A C atom (bonded to 2 H and C, and to Ru of the surface) of intact adsorbed GaEt3 on clean RuAl(110) slab (at a coverage of 1.00/nm²) was studied in RPBE ΔSCF on r2SCAN+rVV10 geometries (remark: not checked against measurements; partly dissociated, with a bond stretched by over 18%; at best metastable, as a reacted form is lower), where its core-level C 1s binding-energy shift (relative to C bonded to 2 H, C and Ga in gaseous GaEt3, after adding the adsorbate-free surface's work function) equals -1.01 eV. Within HSE06 ΔSCF on r2SCAN+rVV10 geometries, a C atom (in C13H17HfO; bonded to H and 2 C; one of 3 alike) of the adsorbed product of the step O-H* + Hf(MeCp)2Me(OMe) → O-Hf(MeCp)2(OMe)* + CH4 on hydroxylated α-Al2O3(0001) surface with 15.3 bridging OH groups per nm² (at a coverage of 0.73/nm²) (remark: not checked against measurements; the product may have lower forms) is found to have a core-level C 1s binding-energy shift (relative to C bonded to H, 2 C and Hf in gaseous Hf(MeCp)2Me(OMe), 1.42, 1.42 and 2.50 Å from its heavy neighbours) of -2.67 eV.